DFT results

Formula	System	Functional	Remark	Result
rutile TiO$_{2}$ supercell (8 formula units) containing 1 oxygen vacancy and 2 Ga substituting for Ti	lowest-energy ordering identified, epitaxial (001) film strained biaxially by +2%, P1, parent rutile axes with a ≤ b, single-domain state at T = 0 K, strain held fixed	r²SCAN+rVV10 with PBEsol's Born charges and ε∞	this method missed its lab check; the cell is polar, so this may be a frozen ferroelectric's response; undoped rutile TiO2 comes out much too soft	mean static permittivity 89.5; static permittivity normal to the film 51.3; static permittivity along a 91.8; static permittivity along b 125; static permittivity along c 51.3
polar orthorhombic (Pca21) HfO$_{2}$ with Sn on 25% of the cation sites	fully relaxed, single Hf$_{24}$Sn$_{8}$O$_{64}$ SQS	DFT-PBEsol	-	mean static permittivity (at fixed strain) 23.1; static permittivity along the long axis a (at fixed strain) 19.1; static permittivity along b (at fixed strain) 24.4; static permittivity along the polar axis c (at fixed strain) 25.8